compound & symmetry & case & functional & remark & result \\
\hline
gaseous RhBr4 & - & name: rhodium tetrabromide & ωB97M-V//ωB97X-D3(BJ) & - & electronic energy of the quartet relative to the doublet 0.47 eV \\
(3 NH2 + 1 NH3) per 4 top Al atoms on AlN(0001) & - & reaction N-H* + SiMe2(NMe2)2 → N-SiMe2(NMe2)* + HNMe2 (SiMe2(NMe2)2 = bis(dimethylamino)dimethylsilane), surface cell area 1.00 nm² & ωB97M-V//r²SCAN+rVV10 & r2SCAN+rVV10 missed its lab check on barriers; the polar slab has an unscreened field & activation barrier (from the adsorbed state) 2.54 eV; transition-state energy (relative to the separated reactants) 1.86 eV \\
Si(111):Cl (one Cl atop each top-layer Si atom) at an added Cl coverage of 1.7 per nm² & - & 1.15 nm² supercell & r²SCAN+rVV10 & a rebuilt layer, which a real surface needn't reach & mean Bader charge (added Cl bonded to 1 Si) -0.79 e; mean Cl-Si bond length (added Cl bonded to 1 Si) 2.064 Å \\
molybdenum disilicide (MoSi2) & I4/mmm & tungsten-on-silicon substitution & RPBE + defect scattering theory & not checked against measurements; only the initial slope, as a whole at.% may add far less; may not be converged with the cell's size & residual resistivity in the dilute limit (averaged over directions) 70.2 μΩ cm per at.% \\
adsorbate-free monoclinic HfO2(-111) surface & - & ordered monolayer of the phosphonic acid C11H25O3P (R-PO(OH)2 → RPO3H* + H*, R = undecyl, H* on a surface anion) & rev-vdW-DF2 & this kind of calculation missed its lab check; at one density or more, a proton has passed between the heads, so the equation gives their average form; at one density or more, protons moved, so the layer isn't quite the equation's product & packing density with the lowest energy per molecule (out of 2.29 and 4.58) 2.29 molecules/nm² \\
titanium monocarbide (TiC) & Fm-3m & manganese-on-titanium substitution & PBEsol on r²SCAN geometries & not checked against measurements & solution energy (against bulk Mn and bulk Ti) 2.59 eV \\
CO adsorbate on Mo3Si(110), Si-terminated & - & - & detailed balance with unit sticking on RPBE//rev-vdW-DF2 & the same calculation in rev-vdW-DF2 missed its lab check on binding energies & log10 of the desorption rate constant in s⁻¹ (200 °C) 2.7; log10 of the desorption rate constant in s⁻¹ (300 °C) 4.9; log10 of the desorption rate constant in s⁻¹ (400 °C) 6.5 \\
low-density a-InGaZnO4 model with ρ = 5.53 g·cm⁻³ & - & O atom (bonded to 2 In, 1 Ga and 1 Zn; 3.94 Å from the defect) at an O vacancy holding one H (charge -1; as H on metal; the missing O was bonded to 2 In and 1 Ga; nearest metals Ga at 2.0 Å, In at 2.6 Å, In at 2.9 Å, Ga at 2.9 Å and Zn at 3.3 Å) & r²SCAN & such values missed their lab check; a learned potential made the glass; metals trap two of the electrons, and in HSE06 such forms are almost never as stable as charge +1 & quadrupole coupling C_Q of ¹⁷O 2.37 MHz; field-gradient asymmetry η 0.53 \\
Si dangling bond with two Si and one O back bonds near the Si(001)/HfO2 interface & - & 0.4 Å into the Si from interface 1, the upper (001) face of Si against HfO2, total charge +1, reaction: among the atoms of Si-H + H in a bond of the channel, a step that breaks Si-H, Si-O and Si-H and forms Si-Si, Si-H, O-H and Hf-O & HSE06 + transition-state theory with a kT/h prefactor & one path at one site in one model; a more direct path may be much lower; not checked against measurements & log10 of the zero-point-corrected forward rate per second (at 125 °C) -22.2; log10 of the zero-point-corrected forward rate per second (at 400 °C) -7.6; log10 of the zero-point-corrected reverse rate per second (at 125 °C) -11.1; log10 of the zero-point-corrected reverse rate per second (at 400 °C) -1.1 \\
V_O defect in amorphous In-Ga oxide, In/Ga = 1/1 & - & mean of the values at the individual sites & HSE06 + transition-state theory with r²SCAN prefactors & a learned potential made the glass; not checked against measurements & log10 of the lowest-barrier hop's rate per second (charge +2, the vacancy moves, at 100 °C) 3.1; log10 of the lowest-barrier hop's rate per second (charge +2, the vacancy moves, at 250 °C) 6.0; log10 of the lowest-barrier hop's rate per second (charge +2, the vacancy moves, at 400 °C) 7.6 \\
gas-phase reaction SiH3(NsBu2) → SiH(NsBu2) + H2 & - & - & ωB97M-V//PBE0-D3(BJ) & this method missed its lab check & activation enthalpy at 298 K (one step) 246.4 kJ/mol; Gibbs energy of activation at 298 K and 1 bar (one step) 249 kJ/mol; Gibbs energy of activation at 500 K and 1 bar (one step) 249 kJ/mol; Gibbs energy of activation at 700 K and 1 bar (one step) 250 kJ/mol \\
gaseous TiCl4 & - & name: titanium tetrachloride & PBE0-D3(BJ)//ωB97X-D3(BJ) & - & vertical ionization energy 11.47 eV \\
TiCuSi & Pnma & r2SCAN structure, axes b < a < c & PBEsol + Boltzmann transport with a constant mean free path & not checked against measurements & transverse orbital magnetoresistance Δρ/ρ (averaged over three axes, with field times mean free path at 100 T nm) 1.5 %; transverse orbital magnetoresistance Δρ/ρ (averaged over three axes, with field times mean free path at 1000 T nm) 44 %; longitudinal orbital magnetoresistance Δρ/ρ (averaged over three axes, with field times mean free path at 100 T nm) 0.92 %; longitudinal orbital magnetoresistance Δρ/ρ (averaged over three axes, with field times mean free path at 1000 T nm) 26 % \\
hydrogenated amorphous silicon carbide (SiC:H) with 42% H (modelled as Si40C44H60) & - & reaction Si-Si + H2O → Si-OH + H-Si of one molecule with one Si-Si bond, at one 2.31 Å bond picked as typical, with the attacked Si bonded to 1 H, 2 C and 1 Si, and the leaving Si to 2 C and 2 Si at angles of 103°, 113° and 114° to the bond & PBE0-D3(BJ) on r²SCAN+rVV10 geometries & the same calculation in r2SCAN+rVV10 missed its lab check on reaction energies; the glass is a bond-switching model & reaction energy (from the free gas and the empty glass, negative if favourable) 0.41 eV \\
AlCl3 + SiH4 → Al(SiH3)Cl2 + HCl (silylation, gas phase) & - & - & r²SCAN-D4//ωB97X-D3(BJ) & not checked against measurements & reaction enthalpy at 298 K 141.7 kJ/mol \\
gas-phase dissociative ionization e⁻ + c-C4F8O → C4F7O (SMILES F[C]1OC(F)(F)C(F)(F)C1(F)F) + F⁺ + 2 e⁻ & - & parent molecule: octafluorotetrahydrofuran & r²SCAN-D4//ωB97X-D3(BJ) & - & thermochemical threshold energy at 0 K 22.57 eV \\
GaAs (F-43m) with Sn on 6.25% of the Ga sites (1.4×10²¹ cm⁻³) & - & periodic array of neutral dopants, at the undoped r2SCAN lattice & r²SCAN & not checked against measurements & change from spin-orbit coupling in the Fermi level's depth in the band (undoped host with as many electrons in rigid bands) -0.001 eV \\
electron-impact dissociative attachment of WF4(OH) gas forming WF3(OH) and F⁻ & - & - & B2GP-PLYP-D3(BJ)//ωB97X-D3(BJ) & not checked against measurements & thermochemical threshold energy at 0 K 1.47 eV \\
nickel monosilicide (NiSi) & Pmmn & (111) top surface, current along [1-10], single crystal, fully diffuse surfaces, setting with a < b & r²SCAN + a Boltzmann size-effect model & not checked against measurements; its bulk resistivity comes from a calculation that missed its lab check & thin-film resistivity at 295 K (5 nm thick) 24.4 μΩ cm; thin-film resistivity at 295 K (10 nm thick) 18.1 μΩ cm; thin-film resistivity at 295 K (20 nm thick) 14.6 μΩ cm \\
V_O defect in amorphous In-Ga oxide, In/Ga = 3/1 & - & 180-atom cell, configuration 5 & r²SCAN + transition-state theory & a learned potential made the glass; not checked against measurements; corrected for the glass's own relaxation & log10 of the defect's diffusivity in cm²/s (charge +2, at 100 °C) -19.8; log10 of the defect's diffusivity in cm²/s (charge +2, at 200 °C) -15.9; log10 of the defect's diffusivity in cm²/s (charge +2, at 300 °C) -13.4; log10 of the defect's diffusivity in cm²/s (charge +2, at 400 °C) -11.7 \\
MgHg2 & I4/mmm & r2SCAN-relaxed structure & r²SCAN+SOC + Boltzmann transport with a constant mean free path & the same calculation in r2SCAN missed its lab check; a component's sign depends on the scattering that is assumed & ordinary weak-field Hall coefficient at 295 K (negative if electron-like) (field along a) 0.583 ×10⁻¹⁰ m³/C; ordinary weak-field Hall coefficient at 295 K (negative if electron-like) (field along c) -1.80 ×10⁻¹⁰ m³/C; ordinary weak-field Hall coefficient at 295 K (negative if electron-like) (averaged over directions) -0.211 ×10⁻¹⁰ m³/C \\
gas-phase reaction Al(C2H5)2Cl → Al(C2H5)2 + Cl & - & - & CCSD(T)//PBE0-D3(BJ) & not checked against measurements & reaction enthalpy at 298 K 508.5 kJ/mol \\
isolated Li atom on suspended single-layer h-BN with a V_B defect whose 3 nearest-neighbour atoms are replaced by O & - & - & RPBE on r²SCAN+rVV10 geometries & the same calculation in r2SCAN+rVV10 missed its lab check & binding energy (at its deepest site, against the free atom, positive if bound) 0.71 eV; energy relative to the free atom (at the transition state for passing through) 0.35 eV; energy relative to an adatom on the pristine sheet (at its deepest site) -0.77 eV; energy relative to an adatom on the pristine sheet (at the transition state for passing through) 0.28 eV \\
otherwise H-saturated Ge(110) surface & - & band of the scissor of SiH2 bonded to Ge and Si (one mode per cell) at the reacting site after the step Si2H6(g) → Si2H5* + H* (at two bonded surface atoms (bare Ge and bare Ge)), 1.4 nm² surface cell & rev-vdW-DF2 & not checked against measurements; the product may have lower forms & infrared intensity (per cell, field normal to the surface) 7.6 km/mol \\